First-principles data

| Formula | Space group | Functional | Remark | Highest phonon wavenumber at q = 0 (without LO–TO splitting) [cm^-1] |
|---|---|---|---|---|
| Ga5AlP4As2 | Cm | DFT-PBEsol | without LO-TO splitting | 427 |
| Y5AuSe4 | I4/m | SevenNet-l3i5 (machine-learned potential) | without LO-TO splitting | 179 |
| SrCa<sub>2</sub>Ga | P4/mmm | PET-OMat-S (machine-learned potential) | without LO-TO splitting | 160 |
| Pb<sub>3</sub>CdSSe<sub>3</sub> | Cm | DFT-PBEsol | without LO-TO splitting | 188 |